Calculated properties

AsCa2Rb2Sb in P4mm, under biaxial strain of +1.5% in the (001) plane by LDA -> E_strained − E_unstrained 1.789 meV atom⁻¹, mean in-plane stress σ∥ (positive = tensile) 0.527 GPa
MgCd2Mn3Te6 in P4/mmm, at 3 GPa by SCAN -> density of states within about 0.4 eV of the Fermi energy 0.218 states/eV per atom, DOS spin polarization near EF 37.65 %, maximum atom-resolved spin moment 4.422 Bohr magnetons
N3Ti2Zr in C2/m, under biaxial strain of -1.2% in the (010) plane by PBEsol -> density of states within about 0.4 eV of the Fermi energy 0.380 states/eV per atom, E_strained − E_unstrained 5.371 meV atom⁻¹, mean in-plane stress σ∥ (positive = tensile) -6.966 GPa
Bi2OSe2, sheet, lattice fixed to that of Bi2OS2 by PBE -> IP 5.34 eV